DFT results

Calculations on Ra2ZnF6 in P-3m1 (on the lattice of Ba2ZnF6) with DD-PBE0 yield a theoretical band gap of 10.47 eV.
With HSE, we obtain for orthorhombic NiPdGe2 in Pmc2_1, orthorhombic a formation energy of -0.45 eV per atom.